Simulation summary

PBEsol run on (0 1 0)-oriented YNiAl3 surface (No. 62), 6.0 Å film finished: density of states N(E) averaged over approximately EF ± 0.2 eV = 0.687 states/eV per atom
HSE12 run on Y2IrSi (Amm2), (010) surface, 8.3 Å film finished: density of states N(E) averaged over approximately EF ± 0.2 eV = 0.432 states/eV per atom